DFT results

Task: estimate the r²SCAN+rVV10 result for orthorhombic Cu$_{3}$CdSbS$_{5}$ (C222, no. 21).
Answer: calculated bandgap 0.0 eV

Task: estimate the r²SCAN+rVV10 result for NdBiPtO6 (P-31c) (no spin) (remark: 4f levels left out).
Answer: calculated bandgap 1.6 eV

Task: estimate the r²SCAN result for Sr2Zn2SiN4 (Pc).
Answer: calculated bandgap 1.6 eV

Task: estimate the r²SCAN+rVV10 result for monoclinic Bi$_{3}$GaTe$_{6}$ (C2/m, no. 12).
Answer: calculated bandgap 0.6 eV

Q: What does r²SCAN+rVV10 give for trigonal InGaSbSe (P$\bar{3}$m1, no. 164)?
A: The calculated bandgap is 0.0 eV.

Q: What does r²SCAN give for CuHfF2 (I4/mmm)?
A: The calculated bandgap is 0.0 eV.

Task: estimate the r²SCAN result for rhombohedral CaBi$_{2}$TeSe$_{3}$ (R3m, no. 160).
Answer: calculated bandgap 1.1 eV

Q: What does r²SCAN give for ZrErSbO5 (P2/c) (remark: 4f levels left out)?
A: The calculated bandgap is 2.5 eV.

Task: estimate the HSE result for MnFe2IrO6 (P1).
Answer: calculated bandgap 1.6 eV

Task: estimate the HSE result for PrNiSb (F-43m) (remark: 4f levels left out).
Answer: calculated bandgap 0.5 eV

Task: estimate the r²SCAN+rVV10 result for ZnSnSiO5 (P-1).
Answer: calculated bandgap 2.9 eV

Task: estimate the HSE result for CdTh4Te3 (Im-3m).
Answer: calculated bandgap 0.0 eV

Task: estimate the r²SCAN+rVV10 result for CaB2C2 (P4/mbm).
Answer: calculated bandgap 0.0 eV

Q: What does r²SCAN give for RuWO4 (P-421m)?
A: The calculated bandgap is 0.5 eV.

Task: estimate the r²SCAN result for Ir2Zn3Sn5 (P1).
Answer: calculated bandgap 0.0 eV

Q: What does HSE give for triclinic C$_{19}$N (P$\bar{1}$, no. 2)?
A: The calculated bandgap is 0.4 eV.

Q: What does r²SCAN give for cubic Mg$_{3}$Sc$_{2}$Si$_{3}$O$_{12}$ (Ia$\bar{3}$d, no. 230)?
A: The calculated bandgap is 5.5 eV.

Q: What does r²SCAN+U give for monoclinic Fr$_{2}$NiFeO$_{4}$ (P2$_{1}$/m, no. 11)?
A: The calculated bandgap is 1.9 eV.

Task: estimate the r²SCAN+rVV10 result for orthorhombic GaP$_{3}$N$_{6}$ (P2$_{1}$2$_{1}$2$_{1}$, no. 19).
Answer: calculated bandgap 4.4 eV

Task: estimate the HSE result for hexagonal Li$_{6}$Tc$_{3}$N$_{6}$HF$_{2}$ (P6$_{3}$/mmc, no. 194).
Answer: calculated bandgap 1.1 eV

Q: What does r²SCAN+rVV10 give for HgNiSe2 (P63/m)?
A: The calculated bandgap is 0.0 eV.

Q: What does r²SCAN+rVV10 give for orthorhombic Fe$_{2}$ZrS$_{7}$ (Pmn2$_{1}$, no. 31)?
A: The calculated bandgap is 0.2 eV.

Task: estimate the r²SCAN result for Nb2Mn3Ga (P63/mmc).
Answer: calculated bandgap 0.0 eV

Task: estimate the HSE result for monoclinic Zn$_{2}$HfGeO$_{6}$ (P2$_{1}$/c, no. 14).
Answer: calculated bandgap 4.4 eV